Task: estimate the vdW-DF-C09 result for a neutral Zr vacancy in HfZrVS6 in R3 (36-atom cell).
Answer: electronic density of states near the Fermi level (within about 0.4 eV) 0.235 states/eV per atom, total magnetization of the cell 0.000 Bohr magnetons and largest on-site spin moment 0.000 Bohr magnetons

Task: estimate the HSE12 result for Al2 Cu5 V1 in #47.
Answer: electronic density of states near the Fermi level (within about 0.4 eV) 0.145 states/eV per atom and largest on-site spin moment 2.414 Bohr magnetons

Q: What does HSE give for Ir4 Mo5 Ni2 W1 in #8?
A: The calculated E$_{gap}$ is 0.0 eV.

Q: What does HSEsol give for a (101)-oriented Cu1 Sr2 surface in #140 (10.3 Å slab)?
A: The electronic density of states near the Fermi level (within about 0.2 eV) is 0.705 states/eV per atom.